First-principles data

We ran r2SCAN on the orthorhombic Cs₃AuGe₄(001) surface [Pmmn, #59] (slab thickness = 12.2 Å) and found that its ionisation energy is 2.93 eV.